DFT results

When N$_{2}$OTi$_{2}$ in Cmc2$_{1}$ is calculated with LDA, the electron effective mass is 0.92 m_e.
We ran GGA-PBE on Al$_{5}$B$_{2}$P$_{7}$ in Imm2 (+3% biaxial strain in (001), no Poisson relaxation) and found that its electron effective mass is 0.36 m_e.
When CdMgO$_{4}$Zn$_{2}$ in Pm (-0.8% isotropic strain within the (001) plane) is calculated with LDA, the electron effective mass is 0.14 m_e.
We ran LDA on ordered WS$_{0.75}$Se$_{1.25}$ in Cm (+0.75% isotropic strain within the (100) plane) (remark: doubtful) and found that its electron effective mass is 0.49 m_e.
When ordered W$_{0.25}$Mo$_{0.75}$O$_{3}$ in Pm (uniaxial [100] strain of -1.5%) is calculated with rVV10, the electron effective mass is 0.79 m_e.
When half-Heusler FeSbTa (-1% isotropic strain within the (001) plane) is calculated with GGA-PBEsol (remark: doubtful), the electron effective mass is 0.32 m_e.
When ordered AlSe$_{0.75}$S$_{0.25}$ in P3m1 is calculated with rev-vdW-DF2, the electron effective mass is 0.56 m_e.
We ran GGA-PBE on O$_{6}$PPb$_{2}$Sb in Fm$\bar{3}$m and found that its electron effective mass is 0.34 m_e.
When niobium oxytribromide in C2/m is calculated with rVV10, the electron effective mass is 1.81 m_e.
We ran PBE+D3 on boron phosphide in F$\bar{4}$3m (cell parameters taken from BAs) and found that its electron effective mass is 0.32 m_e. When unstrained BP (zincblende, F-43m) is measured, the electron mass is 0.67 m_e (300 K).
We ran r²SCAN on a nanosheet of magnesium chloride and found that its electron effective mass is 0.40 m_e.
When CaP$_{2}$Zn$_{2}$ in P$\bar{3}$m1 (+1.5% isotropic strain within the (11$\bar{2}$0) plane) is calculated with GGA-PBEsol, the electron effective mass is 0.32 m_e.
We ran AM05 on C$_{2}$CaO$_{6}$Pb in R$\bar{3}$ and found that its electron effective mass is 1.20 m_e.
When MgO$_{6}$SrTi$_{2}$ in P4mm is calculated with GGA-PBE (remark: doubtful), the electron effective mass is 0.73 m_e.
We ran GGA-PBE on Bi3AlO6 in Imm2 and found that its electron effective mass is 0.78 m_e.
When O$_{2}$SnZn in P4mm is calculated with PBE+D3(BJ) (remark: doubtful), the electron effective mass is 0.32 m_e.